{"compound": "PdNi₂Sn₄", "space_group": "C2/m", "system": "(001) face, 5.1 Å film", "method": "r2SCAN+rVV10", "remark": "doubtful", "mean density of states in a window of roughly ±0.2 eV centred on E_F [states/eV per atom]": 0.587}
{"compound": "HfZrCuSi₄", "system": "(001)-oriented film, about 7 Å thick (on the ordered crystal's own axes), with Au for the outermost Cu", "method": "HISS", "remark": "doubtful", "mean density of states in a window of roughly ±0.2 eV centred on E_F [states/eV per atom]": 0.416}
{"compound": "TiSbSe₄", "space_group": "C2/m", "system": "nanosheet, 2 layers", "method": "r2SCAN+rVV10", "mean density of states in a window of roughly ±0.2 eV centred on E_F [states/eV per atom]": 0.349}
{"compound": "ScHf₂N₃", "space_group": "P3̄m1", "system": "(101̄0) face, 13.7 Å film", "method": "r²SCAN", "mean density of states in a window of roughly ±0.2 eV centred on E_F [states/eV per atom]": 0.298}
{"compound": "Zr4CoPd", "space_group": "P4/mcc", "system": "(101) surface, 8.2 Å film", "method": "SG4", "mean density of states in a window of roughly ±0.2 eV centred on E_F [states/eV per atom]": 1.169}
{"compound": "WTi₃Mo₂C₆", "space_group": "C2/m", "system": "(110) face, 8.6 Å film", "method": "r²SCAN", "mean density of states in a window of roughly ±0.2 eV centred on E_F [states/eV per atom]": 0.403}
{"compound": "HfRhNiSn", "space_group": "F4̄3m", "system": "(110) face, 4.5 Å film", "method": "r2SCAN+rVV10", "mean density of states in a window of roughly ±0.2 eV centred on E_F [states/eV per atom]": 0.866}
{"compound": "ZrMnP", "space_group": "Pnma", "system": "(010) face, 3.6 Å film", "method": "r²SCAN", "mean density of states in a window of roughly ±0.2 eV centred on E_F [states/eV per atom]": 0.759, "spin polarization near the Fermi level [%]": -7.28, "largest local spin magnetic moment μ_spin [μB]": 3.829}